Computed values

r²SCAN run on lanthanum zinc nitride La4Zn2N in #12, (20-1) facet finished: work function = 2.75 eV
r²SCAN run on Bi8In3Nb4MoO28 (01-1) surface in #1 finished: γ_surf = 0.75 J m-2
r²SCAN run on Fe-Ir compound FeIr4 in #87, (121) facet finished: γ_surf = 2.41 J m-2
the study of adsorption in HSE06 (starting from r2SCAN+rVV10's structures) run on ScGeSe in P4/nmm, (001) surface finished: CO adsorption energy (HSE06) = -0.37 eV
r²SCAN run on vanadium ruthenium silicide VRu4Si3 in #123 finished: E_f = -0.64 eV atom⁻¹
r2SCAN+rVV10 run on C6H8N4S in #15 finished: bulk modulus = 16 GPa
r²SCAN run on Ba-Ir-Ga compound BaIrGa3 in #63 finished: E_f = -0.53 eV atom⁻¹
Boltzmann equation in the hybrid HSE06+D3, with Pb's mass set to 87.6 run on SrPbO2 in P21/m, temperature: 300, mass of: Pb, mass: 87.6 finished: relative coherence contribution to the lattice thermal conductivity at 300 K (BTE, HSE06, mass of one element modified) = 3.64 %, proportion of heat-carrying phonon scattering due to 4-phonon interactions at 300 K (Peierls-Boltzmann equation, HSE06 hybrid functional, one element assigned a different mass) = 5.0 %, κ_L-weighted median phonon MFP at 300 K (HSE06 BTE, one element's atomic mass modified) = 25.5 nm, κ_L along a at 300 K (HSE06 BTE, one element's mass changed) = 5.25 W m⁻¹ K⁻¹, lattice thermal conductivity along the b axis at 300 K from the Boltzmann transport equation in HSE06 with the atomic mass of one element changed = 8.71 W m⁻¹ K⁻¹, HSE06 phonon thermal conductivity in the c direction at 300 K from the Boltzmann transport equation with the mass of one atomic species changed = 1.92 W m⁻¹ K⁻¹
r²SCAN run on Zr3SbN (010) surface in #63 finished: γ_surf = 1.31 J m-2
the study of a defect in HSE06 (with r2SCAN's lattice and size correction) run on strontium tungsten oxide Sr5W3O14 in #41, Ti_Sr finished: HSE06 trap depth of the deepest defect level, relative to the nearest band edge = 0.77 eV
HSE06 run on lithium metathioborate in #122 finished: computed direct gap E_g^dir = 3.36 eV, mass density = 2.33 g cm⁻³, energy above the convex hull of competing phases = 9 meV per atom
r2SCAN+rVV10 run on silver mercury tin selenide Ag2HgSnSe4 in #31, (010) facet finished: ionisation energy = 5.34 eV
r²SCAN run on MnIr2 in Cmcm, (110) surface finished: γ_surf = 2.38 J m-2
r²SCAN run on zirconium aluminum carbide ZrAl4C4 in #164, isolated S impurity finished: C-site substitutional solution enthalpy of S = -2.03 eV, solution energy of S on the C site at saturation = 0.07 eV, change in supercell volume on replacing one carbon atom with sulfur = 9.4 Å³
r2SCAN+rVV10 run on La-Ni-Zn compound LaNiZn in #189 finished: bulk modulus = 77 GPa
r2SCAN+rVV10 run on Ca8N5 in F-43m, (100) surface finished: γ_surf = 0.70 J m-2